1. TlYSe2 in R-3m: HSE06 atomic volume 29.2 Å3/atom
2. Cl6 Ni1 V1 in No. 146: PBE+U+D3 (remark: without LO-TO splitting) ω_max(Γ) 353 cm^-1
3. TlWF7 in R3: r2SCAN ΔHf -2.70 eV atom⁻¹
4. As3 Cr3 K2 in No. 6: r2SCAN atomic volume 24.1 Å3/atom